Calculated properties

Q: What does PBE give for a tetragonal WMoGe2Si2(110) slab (P4mm) (t_film = 9.3 Å)?
A: The γ_surf is 1.91 J/m^2.

Task: estimate the PBEsol result for neutral Ga on the As site in trigonal ordered GaAs0.5Sb0.5 (P3m1) (supercell size: 36 atoms, reference: pure elements).
Answer: E_f 1.39 eV

Task: estimate the LAK result for NbMoRu6 (P4/mmm) (under +2% of biaxial strain in the (001) plane).
Answer: mean density of states in a window of roughly ±0.4 eV centred on E_F 1.009 states/eV per atom

Q: What does PBE0@PBE give for a 2D sheet of CdI2-type germanium diiodide (P-3m1) (thickness 1 layer)?
A: The E_vac − E_CBM is 3.08 eV.

Task: estimate the PET-MAD-S 1.6 (machine-learned potential) result for monoclinic Tl2SrPbI6 (C2/m).
Answer: VRH shear modulus G 6.55 GPa, E_Hill 17.28 GPa, highest zone-center phonon frequency of the computed cell 131.0 cm^-1, energy of mixing ΔE_mix (reference states: TlPbI3 and TlSrI3, both in space group Cmcm) -1.175 meV atom⁻¹, ν_H 0.318 and speed of sound (longitudinal, polycrystalline) 2.084 km s⁻¹

Task: estimate the r2SCAN+D3(BJ) result for monoclinic Hf2Sn2S3Te4Se (Pm).
Answer: mean separation ⟨d⟩ between selenium and its 3 closest neighbors 2.696 angstrom and mean separation ⟨d⟩ between tellurium and its 3 closest neighbors 2.918 angstrom

Q: What does HSE06 give for a trigonal GaAlAsSb(11-20) slab (P3m1) (t_film = 8.4 Å)?
A: The calculated minimum direct band gap is 1.911 eV.

Task: estimate the PBEsol result for the (100) surface of IrO2 (P42/mnm) (17.9 Å film).
Answer: mean density of states in a window of roughly ±0.2 eV centred on E_F 0.657 states/eV per atom

Task: estimate the PET-OMat-S (machine-learned potential) result for hexagonal Ta5NbN6 (P-62m).
Answer: V/N 11.6 Å3/atom

Q: What does revPBE+D3 give for a neutral As vacancy (site 2 of 2) in Al3PAs2 (P3m1) (54-atom cell, from the pure elements) (remark: doubtful: it includes the strain energy of another functional's geometry)?
A: The E_f is 4.10 eV.

Task: estimate the SevenNet-l3i5 (machine-learned potential) result for the (11-20) surface of NaYbS2 (R-3m) (3.9 Å film).
Answer: γ_surf 0.54 J/m^2

Q: What does PBE+D3 give for a 2H-zinc sulfide(10-10) slab (t_film = 9.8 Å)?
A: The E_vac − E_CBM is 3.55 eV.
As measured, ZnS (zincblende, F-43m) has an electron affinity of 3.9 eV.

Task: estimate the MACE-MPA-0+D3(BJ) (machine-learned potential) result for a beta-yttrium disilicate(110) slab (C2/m) (t_film = 5.4 Å).
Answer: γ_surf 1.34 J/m^2

Q: What does optB88-vdW give for a Nb-for-Ta substitution in hexagonal TaWS2Se2 (P-6m2) (1 out of 4) (remark: doubtful)?
A: The mean density of states in a window of roughly ±0.4 eV centred on E_F is 0.360 states/eV per atom.

Q: What does HSE06@PBE give for a sheet of Bi2InSbS6 (Cm) (2 layers)?
A: The calculated minimum direct band gap is 1.633 eV.

Task: estimate the PBE result for cubic ordered AlAs0.25P0.75 (P-43m).
Answer: harmonic average of the effective mass of holes over crystal directions 0.320 m₀